Relaxed structures from a DFT study of OH adsorbed on Ru/Si-terminated CsCl-type RuSi(110) precovered with 10.3 O per nm²

They can include metastable forms and reference structures, such as a clean host or a free molecule. Learned potentials proposed many of the starting structures, and made any amorphous part.

A slab (HO11Ru32Si32), relaxed in rev-vdW-DF2 with the first 32 atoms held:
76
Lattice="10.1525 0 0 -3.3842 9.5719 0 0 0 22.5" pbc="T T F"
Ru 0.846 1.196 6
Si 3.384 1.196 6
Ru 5.922 1.196 6
Si 8.46 1.196 6
Si 0 3.59 6
Ru 2.538 3.59 6
Si 5.076 3.59 6
Ru 7.614 3.59 6
Ru -0.846 5.982 6
Si 1.692 5.982 6
Ru 4.23 5.982 6
Si 6.768 5.982 6
Si -1.692 8.375 6
Ru 0.846 8.375 6
Si 3.384 8.375 6
Ru 5.922 8.375 6
Si 0 0 8.072
Ru 2.538 0 8.072
Si 5.076 0 8.072
Ru 7.614 0 8.072
Ru -0.846 2.393 8.072
Si 1.692 2.393 8.072
Ru 4.23 2.393 8.072
Si 6.768 2.393 8.072
Si -1.692 4.786 8.072
Ru 0.846 4.786 8.072
Si 3.384 4.786 8.072
Ru 5.922 4.786 8.072
Ru -2.538 7.179 8.072
Si 0 7.179 8.072
Ru 2.538 7.179 8.072
Si 5.076 7.179 8.072
Ru 0.836 1.213 10.033
Ru 5.924 1.191 10.03
Ru 7.646 3.621 10.041
Ru 4.236 5.986 10.037
Ru 5.902 8.398 10.031
Si 8.461 1.192 10.142
Si 0.017 3.552 10.095
Ru 2.542 3.588 10.054
Si 1.747 5.95 10.075
Ru -0.802 5.994 10.135
Si 6.707 5.981 10.148
Si -1.755 8.413 10.126
Ru 0.871 8.395 10.083
Si 3.422 8.367 10.093
Si 3.357 1.236 10.158
Si 5.055 3.592 10.211
Ru 2.513 7.16 12.046
Ru -0.888 9.537 12.046
Ru 7.438 0.075 12.147
Ru 9.203 2.487 12.149
Ru 6.052 4.69 12.144
Ru 0.842 4.797 12.055
Ru 7.536 7.216 12.062
Ru 4.36 2.234 12.156
Si 1.51 9.429 12.329
Si -1.708 4.89 12.361
Si -0.166 7.119 12.494
Si 6.721 2.473 12.862
O 0.788 3.044 13.1
O 2.527 5.386 13.064
O 4.114 7.822 13.103
O 9.125 0.703 13.165
Si 2.122 2.059 13.289
Si 3.883 4.438 13.292
O -0.839 5.903 13.546
Si 5.55 7.016 13.492
O 0.723 8.253 13.47
Si -3.16 9.183 13.494
O 1.412 0.71 14.098
O 4.916 5.543 14.129
O 3.201 3.097 14.157
O 6.931 2.436 14.515
O 6.228 8.13 14.592
H 6.971 1.579 14.973

A slab (HO11Ru32Si32), relaxed in rev-vdW-DF2 with the first 32 atoms held:
76
Lattice="10.1525 0 0 -3.3842 9.5719 0 0 0 22.5" pbc="T T F"
Ru 0.846 1.196 6
Si 3.384 1.196 6
Ru 5.922 1.196 6
Si 8.46 1.196 6
Si 0 3.59 6
Ru 2.538 3.59 6
Si 5.076 3.59 6
Ru 7.614 3.59 6
Ru -0.846 5.982 6
Si 1.692 5.982 6
Ru 4.23 5.982 6
Si 6.768 5.982 6
Si -1.692 8.375 6
Ru 0.846 8.375 6
Si 3.384 8.375 6
Ru 5.922 8.375 6
Si 0 0 8.072
Ru 2.538 0 8.072
Si 5.076 0 8.072
Ru 7.614 0 8.072
Ru -0.846 2.393 8.072
Si 1.692 2.393 8.072
Ru 4.23 2.393 8.072
Si 6.768 2.393 8.072
Si -1.692 4.786 8.072
Ru 0.846 4.786 8.072
Si 3.384 4.786 8.072
Ru 5.922 4.786 8.072
Ru -2.538 7.179 8.072
Si 0 7.179 8.072
Ru 2.538 7.179 8.072
Si 5.076 7.179 8.072
Ru 2.535 3.586 10.033
Ru 7.64 3.614 10.021
Ru 4.223 5.981 10.036
Ru 0.833 8.335 10.044
Ru 5.911 8.389 10.033
Ru 5.888 1.143 10.054
Ru 0.831 1.2 10.055
Si 8.455 1.21 10.138
Si 0.035 3.561 10.097
Ru -0.827 5.969 10.144
Si 1.744 5.962 10.098
Si 3.419 8.337 10.096
Si 3.325 1.218 10.175
Si 5.061 3.608 10.181
Si 6.701 6.022 10.155
Si -1.732 8.423 10.17
Ru 7.596 0.016 12.058
Ru 4.248 2.394 12.071
Ru 0.858 4.791 12.06
Ru 7.6 7.18 12.064
Ru 2.43 7.263 12.134
Ru -0.688 9.453 12.15
Ru 9.211 2.505 12.162
Ru 5.975 4.705 12.157
Si 5.149 0.201 12.286
Si 8.403 4.843 12.302
Si -0.112 7.112 12.309
O 9.232 0.677 13.13
O 0.799 3.039 13.115
O 2.484 5.45 13.099
O 4.17 7.818 13.077
Si 2.184 2.128 13.314
Si 6.779 2.716 13.271
Si -2.941 9.303 13.276
O -0.912 5.958 13.423
O 5.915 1.234 13.524
Si 5.41 6.737 13.504
Si 3.906 4.639 13.566
O 1.532 0.751 14.143
O 6.566 7.91 14.066
O 3.196 3.207 14.202
O 4.56 5.789 14.63
O 7.454 2.924 14.769
H 7.376 2.185 15.4

A slab (HO11Ru32Si32), relaxed in rev-vdW-DF2 with the first 32 atoms held:
76
Lattice="10.1525 0 0 -3.3842 9.5719 0 0 0 22.5" pbc="T T F"
Ru 0.846 1.196 6
Si 3.384 1.196 6
Ru 5.922 1.196 6
Si 8.46 1.196 6
Si 0 3.59 6
Ru 2.538 3.59 6
Si 5.076 3.59 6
Ru 7.614 3.59 6
Ru -0.846 5.982 6
Si 1.692 5.982 6
Ru 4.23 5.982 6
Si 6.768 5.982 6
Si -1.692 8.375 6
Ru 0.846 8.375 6
Si 3.384 8.375 6
Ru 5.922 8.375 6
Si 0 0 8.072
Ru 2.538 0 8.072
Si 5.076 0 8.072
Ru 7.614 0 8.072
Ru -0.846 2.393 8.072
Si 1.692 2.393 8.072
Ru 4.23 2.393 8.072
Si 6.768 2.393 8.072
Si -1.692 4.786 8.072
Ru 0.846 4.786 8.072
Si 3.384 4.786 8.072
Ru 5.922 4.786 8.072
Ru -2.538 7.179 8.072
Si 0 7.179 8.072
Ru 2.538 7.179 8.072
Si 5.076 7.179 8.072
Ru 5.954 1.228 10.041
Ru 2.544 3.594 10.037
Ru 4.21 6.005 10.031
Ru 0.848 8.371 10.029
Ru 5.913 8.392 10.033
Ru 0.85 1.196 10.054
Si 8.477 1.159 10.095
Si 0.056 3.556 10.075
Si 5.016 3.588 10.148
Ru 7.659 3.601 10.135
Ru -0.821 6.002 10.083
Si 1.73 5.974 10.093
Si 6.706 6.02 10.127
Si 3.385 8.37 10.142
Si 3.363 1.199 10.212
Si -1.718 8.415 10.158
Ru 0.822 4.767 12.046
Ru 7.574 7.145 12.047
Ru 7.511 0.093 12.149
Ru 4.36 2.297 12.145
Ru -0.85 2.403 12.054
Ru 5.843 4.823 12.062
Ru 2.362 7.253 12.147
Ru -0.716 9.412 12.156
Si -0.181 7.036 12.33
Si 6.754 2.498 12.36
Si 8.295 4.727 12.493
Si 5.029 0.079 12.862
O 9.249 0.649 13.099
O 0.835 2.993 13.063
O 2.421 5.429 13.103
O 4.049 7.882 13.166
Si 2.191 2.045 13.293
Si -2.953 9.239 13.29
O 7.624 3.51 13.545
Si 3.857 4.623 13.494
O -0.966 5.858 13.47
Si 5.299 6.788 13.495
O 3.223 3.15 14.13
O 6.489 7.888 14.096
O 1.508 0.705 14.16
O 5.238 0.045 14.515
O 4.534 5.738 14.595
H 1.907 8.759 14.972

A slab (HO11Ru32Si32), relaxed in rev-vdW-DF2 with the first 32 atoms held:
76
Lattice="10.1525 0 0 -3.3842 9.5719 0 0 0 22.5" pbc="T T F"
Ru 0.846 1.196 6
Si 3.384 1.196 6
Ru 5.922 1.196 6
Si 8.46 1.196 6
Si 0 3.59 6
Ru 2.538 3.59 6
Si 5.076 3.59 6
Ru 7.614 3.59 6
Ru -0.846 5.982 6
Si 1.692 5.982 6
Ru 4.23 5.982 6
Si 6.768 5.982 6
Si -1.692 8.375 6
Ru 0.846 8.375 6
Si 3.384 8.375 6
Ru 5.922 8.375 6
Si 0 0 8.072
Ru 2.538 0 8.072
Si 5.076 0 8.072
Ru 7.614 0 8.072
Ru -0.846 2.393 8.072
Si 1.692 2.393 8.072
Ru 4.23 2.393 8.072
Si 6.768 2.393 8.072
Si -1.692 4.786 8.072
Ru 0.846 4.786 8.072
Si 3.384 4.786 8.072
Ru 5.922 4.786 8.072
Ru -2.538 7.179 8.072
Si 0 7.179 8.072
Ru 2.538 7.179 8.072
Si 5.076 7.179 8.072
Ru 5.971 1.185 10.035
Ru 7.599 3.591 10.012
Ru 0.862 8.389 10.015
Ru 5.974 8.438 10.011
Si 8.445 1.165 10.126
Ru 0.858 1.275 10.116
Si -0.081 3.592 10.129
Si 5.063 3.577 10.149
Ru 2.59 3.652 10.136
Ru -0.857 5.992 10.053
Si 1.653 5.98 10.095
Ru 4.296 6.04 10.108
Si -1.685 8.303 10.147
Si 3.362 8.361 10.141
Si 3.394 1.156 10.166
Si 6.788 5.945 10.231
Ru -0.952 9.525 12.044
Ru 4.295 2.151 12.117
Ru 9.182 2.416 12.051
Ru 5.983 4.622 12.123
Ru 0.785 4.705 12.124
Ru 2.405 7.096 12.07
Ru 4.25 9.394 12.082
Si 10.075 0.089 12.218
Si 6.722 2.095 12.157
Ru 7.375 7.27 12.161
Si 1.569 2.143 12.537
Si 3.194 4.259 12.592
Si 4.671 6.528 12.593
O 0.741 6.499 13.075
O -0.883 4.177 13.216
O 2.578 8.833 13.215
Si -0.618 7.425 13.296
O 5.454 7.765 13.329
O 0.458 1.219 13.503
Si 7.965 5.165 13.514
O 2.552 3.029 13.63
O 3.703 5.521 13.604
Si 4.735 0.319 13.653
O 0.026 8.822 13.963
O 6.707 4.378 14.126
O -1.574 6.512 14.335
O 5.019 0.875 15.169
H 5.344 1.786 15.263

A slab (HO11Ru32Si32), relaxed in rev-vdW-DF2 with the first 32 atoms held:
76
Lattice="10.1525 0 0 -3.3842 9.5719 0 0 0 22.5" pbc="T T F"
Ru 0.846 1.196 6
Si 3.384 1.196 6
Ru 5.922 1.196 6
Si 8.46 1.196 6
Si 0 3.59 6
Ru 2.538 3.59 6
Si 5.076 3.59 6
Ru 7.614 3.59 6
Ru -0.846 5.982 6
Si 1.692 5.982 6
Ru 4.23 5.982 6
Si 6.768 5.982 6
Si -1.692 8.375 6
Ru 0.846 8.375 6
Si 3.384 8.375 6
Ru 5.922 8.375 6
Si 0 0 8.072
Ru 2.538 0 8.072
Si 5.076 0 8.072
Ru 7.614 0 8.072
Ru -0.846 2.393 8.072
Si 1.692 2.393 8.072
Ru 4.23 2.393 8.072
Si 6.768 2.393 8.072
Si -1.692 4.786 8.072
Ru 0.846 4.786 8.072
Si 3.384 4.786 8.072
Ru 5.922 4.786 8.072
Ru -2.538 7.179 8.072
Si 0 7.179 8.072
Ru 2.538 7.179 8.072
Si 5.076 7.179 8.072
Ru 2.529 3.592 10.031
Ru 7.636 3.614 10.022
Ru 4.223 5.979 10.046
Ru 0.825 8.328 10.043
Ru 5.91 8.385 10.036
Ru 5.894 1.136 10.056
Ru 0.831 1.196 10.051
Si 8.463 1.202 10.134
Si 0.034 3.553 10.088
Ru -0.839 5.967 10.143
Si 1.738 5.96 10.095
Si 3.418 8.336 10.098
Si 3.328 1.228 10.179
Si 5.067 3.612 10.185
Si 6.708 6.015 10.154
Si -1.727 8.425 10.165
Ru 7.585 0.02 12.057
Ru 4.219 2.46 12.1
Ru 9.205 2.496 12.15
Ru 6.061 4.684 12.148
Ru 0.829 4.791 12.054
Ru 7.605 7.191 12.067
Ru 2.413 7.252 12.129
Ru -0.696 9.473 12.145
Si 5.129 0.221 12.291
Si -1.707 4.876 12.304
Si -0.091 7.161 12.317
O 9.225 0.676 13.133
O 0.773 3.037 13.093
O 2.439 5.452 13.114
O 4.139 7.813 13.102
Si 6.794 2.598 13.222
Si 5.432 6.773 13.309
Si -2.922 9.342 13.262
O -0.891 6.011 13.428
Si 2.211 2.234 13.497
O 5.978 1.106 13.563
Si 3.695 4.402 13.564
O 6.576 7.901 13.997
O 1.523 0.778 14.153
O 4.762 5.541 14.279
O 2.876 3.339 14.613
O 7.352 2.961 14.74
H 7.185 2.309 15.445

A slab (HO11Ru32Si32), relaxed in rev-vdW-DF2 with the first 32 atoms held:
76
Lattice="10.1525 0 0 -3.3842 9.5719 0 0 0 22.5" pbc="T T F"
Ru 0.846 1.196 6
Si 3.384 1.196 6
Ru 5.922 1.196 6
Si 8.46 1.196 6
Si 0 3.59 6
Ru 2.538 3.59 6
Si 5.076 3.59 6
Ru 7.614 3.59 6
Ru -0.846 5.982 6
Si 1.692 5.982 6
Ru 4.23 5.982 6
Si 6.768 5.982 6
Si -1.692 8.375 6
Ru 0.846 8.375 6
Si 3.384 8.375 6
Ru 5.922 8.375 6
Si 0 0 8.072
Ru 2.538 0 8.072
Si 5.076 0 8.072
Ru 7.614 0 8.072
Ru -0.846 2.393 8.072
Si 1.692 2.393 8.072
Ru 4.23 2.393 8.072
Si 6.768 2.393 8.072
Si -1.692 4.786 8.072
Ru 0.846 4.786 8.072
Si 3.384 4.786 8.072
Ru 5.922 4.786 8.072
Ru -2.538 7.179 8.072
Si 0 7.179 8.072
Ru 2.538 7.179 8.072
Si 5.076 7.179 8.072
Ru 0.822 1.208 10.043
Ru 5.912 1.169 10.044
Ru 2.533 3.605 10.032
Ru 7.629 3.592 10.01
Ru 4.224 5.988 10.022
Ru 5.9 8.388 10.023
Si 8.463 1.189 10.15
Si 0.021 3.579 10.115
Ru -0.792 6.034 10.064
Si 1.737 5.979 10.11
Si 6.726 5.983 10.139
Ru 0.882 8.392 10.065
Si 3.425 8.359 10.123
Si 3.318 1.235 10.188
Si 5.066 3.599 10.209
Si -1.724 8.425 10.179
Si 5.018 0.054 12.08
Ru 7.512 0.086 12.146
Ru 4.346 2.331 12.128
Ru 9.272 2.462 12.101
Ru 0.841 4.821 12.066
Ru 7.529 7.145 12.078
Ru 2.432 7.254 12.149
Ru -0.739 9.442 12.148
Ru 6.008 4.747 12.154
Si -0.203 7.071 12.399
Si 8.378 4.902 12.925
O 9.239 0.665 13.087
Si 6.87 2.717 13.114
O 0.852 3.024 13.057
O 2.503 5.438 13.104
O 4.137 7.854 13.101
Si 2.194 2.069 13.259
Si 3.934 4.617 13.459
Si -3.063 9.15 13.458
Si 5.504 6.968 13.62
O -0.594 5.895 13.682
O 8.218 3.525 13.918
O 1.515 0.694 14.071
O 3.268 3.152 14.104
O 6.547 1.569 14.3
O 4.702 5.736 14.485
O 6.291 8.146 14.575
H 7.165 1.571 15.058

A slab (O10Ru32Si32), relaxed in rev-vdW-DF2 with the first 32 atoms held:
74
Lattice="10.1525 0 0 -3.3842 9.5719 0 0 0 22.5" pbc="T T F"
Ru 0.846 1.196 6
Si 3.384 1.196 6
Ru 5.922 1.196 6
Si 8.46 1.196 6
Si 0 3.59 6
Ru 2.538 3.59 6
Si 5.076 3.59 6
Ru 7.614 3.59 6
Ru -0.846 5.982 6
Si 1.692 5.982 6
Ru 4.23 5.982 6
Si 6.768 5.982 6
Si -1.692 8.375 6
Ru 0.846 8.375 6
Si 3.384 8.375 6
Ru 5.922 8.375 6
Si 0 0 8.072
Ru 2.538 0 8.072
Si 5.076 0 8.072
Ru 7.614 0 8.072
Ru -0.846 2.393 8.072
Si 1.692 2.393 8.072
Ru 4.23 2.393 8.072
Si 6.768 2.393 8.072
Si -1.692 4.786 8.072
Ru 0.846 4.786 8.072
Si 3.384 4.786 8.072
Ru 5.922 4.786 8.072
Ru -2.538 7.179 8.072
Si 0 7.179 8.072
Ru 2.538 7.179 8.072
Si 5.076 7.179 8.072
Ru 0.836 1.195 10.046
Ru 2.536 3.599 10.046
Ru 4.21 5.995 10.018
Ru 5.904 8.389 10.018
Ru 5.914 1.163 10.067
Si 8.481 1.164 10.116
Ru 7.594 3.545 10.051
Si 0.029 3.569 10.109
Ru -0.812 6.015 10.05
Si 1.729 5.974 10.116
Si 6.735 6.006 10.116
Ru 0.874 8.393 10.067
Si 3.415 8.353 10.125
Si 3.328 1.236 10.208
Si 5.028 3.597 10.191
Si -1.714 8.418 10.191
Si 5.023 0.038 12.117
Ru 9.282 2.417 12.066
Ru 0.815 4.8 12.067
Ru 5.938 4.872 12.089
Ru 7.542 7.137 12.088
Ru 7.506 0.107 12.156
Ru 4.394 2.331 12.168
Ru 2.399 7.245 12.156
Ru -0.732 9.439 12.168
Si 6.851 2.679 12.49
Si -0.242 7.005 12.491
Si 8.28 4.911 13.001
O 9.233 0.657 13.117
O 0.832 3.001 13.056
O 2.457 5.433 13.118
O 4.088 7.877 13.136
Si 2.178 2.049 13.261
Si 3.897 4.629 13.461
Si -3.064 9.141 13.459
Si 5.419 6.932 13.638
O 7.947 3.411 13.74
O -0.572 5.728 13.741
O 1.508 0.676 14.091
O 3.249 3.139 14.09
O 4.622 5.728 14.539
O 6.295 8.086 14.531
